Calculated properties

[r2SCAN] Cu at the Σ7(321)[-111] symmetric tilt GB in fcc Ir, solute coverage of 1.21 nm⁻² (remark: this method missed its lab check): minimum segregation energy over all sites, relative to the most stable bulk Ir site (negative if bound) = -0.16 eV